compound & space group & system & method & remark & initial-state Ca 2p binding-energy shift from the perfect crystal (mean over 3 atoms 2.9 Å from the defect's centre) [eV] \\
\hline
CaF$_{2}$ (calcium fluoride) & Fm$\bar{3}$m & H$_\text{i}$–F$_\text{i}$ pair, net charge 0 e & r2SCAN & such values missed their lab check, which had only other elements & 0.19 \\